Calculated properties

We ran DFT (r2SCAN) on UN2 (space group P42/mnm) and found that its formation energy is -1.39 eV atom⁻¹.

Measurements on Sr2TiO4 (I4/mmm) find a formation enthalpy of -2309.2 kJ/mol (298 K). When Ruddlesden-Popper Sr2TiO4 (space group I4/mmm) is calculated with DFT (r2SCAN), the formation energy is -3.36 eV atom⁻¹.

When CsNa2Ba2H4I2Cl (space group I4/mmm) is calculated with DFT (r2SCAN), the formation energy is -1.17 eV atom⁻¹.

When Cu2CdSiS4 (space group Pc) is calculated with DFT (r2SCAN), the formation energy is -0.63 eV atom⁻¹.

When LiB18N18 (space group P3m1) (non-spin-polarized) is calculated with r2SCAN+D4, the formation energy is -1.31 eV atom⁻¹.

We ran r2SCAN+rVV10 on LiCu2TaS4 (space group P-42m) and found that its formation energy is -0.89 eV atom⁻¹.

We ran DFT (r2SCAN) on Zn5O4F2 (space group Cm) and found that its formation energy is -1.77 eV atom⁻¹.

We ran r2SCANh on La8AuGaAl6O24 (space group P-1) and found that its formation energy is -3.29 eV atom⁻¹.

Measurements on Mg2Ge (Fm-3m) find a formation enthalpy of -115 kJ/mol. We ran DFT (r2SCAN) on antifluorite Mg2Ge (space group Fm-3m) and found that its formation energy is -0.35 eV atom⁻¹.

We ran r2SCAN+rVV10 on YMoB4 (space group Pbam) and found that its formation energy is -0.69 eV atom⁻¹.

We ran DFT (r2SCAN) on Cu13Ta2Nb10O36 (space group C2/m) and found that its formation energy is -2.11 eV atom⁻¹.

When Mg3Zn12GeF32 (space group Cmmm) is calculated with r2SCAN+rVV10, the formation energy is -2.81 eV atom⁻¹.

We ran DFT (r2SCAN) on MgV2Si4O10F2 (space group C2/m) and found that its formation energy is -2.98 eV atom⁻¹.

When Al35P36H3 (space group P3m1) is calculated with DFT (r2SCAN), the formation energy is -0.69 eV atom⁻¹.

When Cu2HgSnTeS3 (space group Cm) is calculated with hybrid DFT (HSE06), the formation energy is -0.35 eV atom⁻¹.

When CsBaF3 (space group Pnma) is calculated with DFT (r2SCAN), the formation energy is -3.60 eV atom⁻¹.